DFT results

With HISS, we obtain for hydrogen interstitial (H_i) in amorphous Ga2O3 (structure 2, 180 atoms per cell, E_F = E_C, μ = ½E(H2)) (remark: a learned potential made the glass; the activation energy is too high, to judge by measurements) an E_f + E_m (lowest formation energy, long-range migration barrier), q = +1 of 1.64 eV.

Calculations on H_i in a-In-Zn-O (In:Zn = 5:1) (structure 6, 174 atoms per cell, E_F = E_C, μ = ½E(H2)) with DD-PBE0 (remark: a learned potential made the glass; the activation energy is too high, to judge by measurements) yield an E_f + E_m (lowest formation energy, long-range migration barrier), q = +1 of -0.07 eV.

Calculations on an O vacancy in amorphous In-Ga-Zn oxide (In:Ga:Zn = 3:2:1) (174-atom sample no. 2, Fermi level at the conduction band minimum, against ½O2) with HSE06 (relaxed in HSE06) (remark: a learned potential made the glass; not checked against measurements; the highest saddle's energy is only estimated; corrected for the glass's own relaxation) yield an E_f + E_m (lowest formation energy, long-range migration barrier), q = +2 of 3.12 eV.

With DD-PBE0, we obtain for H at an interstitial site in low-density amorphous InGaZnO4, ρ = 5.24 g cm⁻³ (structure 5, 168 atoms per cell, E_F = E_C, μ = ½E(H2)) (remark: a learned potential made the glass; the activation energy is too high, to judge by measurements) an E_f + E_m (lowest formation energy, long-range migration barrier), q = +1 of 0.96 eV.